First-principles data

| formula | functional | remark | ΔEr (each adsorbed species calculated separately) [eV] |
|---|---|---|---|
| dissociation of adsorbed CH₂C(O)CHC into adsorbed CHC(O)CHC and H on Mo(110) | rev-vdW-DF2 | not checked against measurements | 0.02 |
| formation of cyclo[CCCH(O)CHCH]* and H* from cyclo[CCHCH(O)CHCH]* on the Ru(101̄1) facet | rev-vdW-DF2 | not checked against measurements | 0.25 |